{"compound": "Mg3Y3AuCu2", "space_group": "P-62m", "method": "HSE06", "calculated bandgap [eV]": 0.00}
{"compound": "tetragonal PdCuZnAl", "space_group": "P4mm, no. 99", "method": "HISS", "calculated bandgap [eV]": 0.00}
{"compound": "monoclinic Mg4SnGeO8", "space_group": "Cm, no. 8", "method": "r2SCAN", "remark": "doubtful: the cell and its end members may not have kept one structure", "excess enthalpy over a mechanical mixture of Cmc21 Mg2GeO4 and Cmc21 Mg2SnO4 [meV per atom]": 9.843}
{"compound": "lautite (CuAsS)", "method": "TM", "density of states within about 0.4 eV of the Fermi energy [states/eV per atom]": 0.094}
{"compound": "InN", "system": "Mn-for-In substitution (Mn_In), Mn doping level: 12.5%", "method": "r2SCAN+rVV10", "M_tot per cell [μ_B]": 3.984, "maximum spin magnetic moment on a single atom [μ_B]": 3.518}
{"compound": "trigonal HfTiSe3Te", "space_group": "P3m1, no. 156", "system": "Sb-for-Te substitution (Sb_Te), sublattice concentration 1/4", "method": "r2SCAN+D3(BJ)", "density of states within about 0.4 eV of the Fermi energy [states/eV per atom]": 0.368}
{"compound": "NiAs-type TiSe", "system": "vanadium-for-Ti substitution, sublattice concentration 1/18", "method": "LDA", "remark": "doubtful: it includes the strain energy of another functional's geometry", "energy of substitution [eV]": 1.42}
{"compound": "HfSn3S4Se4", "space_group": "Cm", "system": "sheet, 2 layers", "method": "r2SCAN+D3(BJ)", "CBM depth below vacuum [eV]": 5.76}